alpha-cristobalite SiO2 (101) surface carrying 4.9 × 10¹⁴ single silanols/cm², band of the Si-O stretch of OH bonded to Si (the lower in wavenumber of 2 such; one mode per cell) at the reacting site after the step O-SiMe3* + SiH(NMe2)3 → O-SiH(NMe2)2* + SiMe3(NMe2) (earlier: SiMe3(NMe2) binds at O-H and loses NMe2 as HNMe2), in-plane cell area of 1.6 nm² | DFT-PBEsol (remark: the product may have lower forms) | d_avg of the bonds involved in the stretching mode 1.640 Å